{"formula": "Hf2ZrNiPd3As4", "sg": "Pm", "xc": "DFT-r2SCAN", "Hf 5d partial density of states at the Fermi level per eV per Hf atom": 0.17, "Zr 4d partial density of states at the Fermi level per eV per Zr atom": 0.24, "Ni 3d partial density of states at the Fermi level per eV per Ni atom": 0.16, "Pd 4d partial density of states at the Fermi level per eV per Pd atom": 0.059, "As 4s partial density of states at the Fermi level per eV per As atom": 0.004, "As 4p partial density of states at the Fermi level per eV per As atom": 0.059}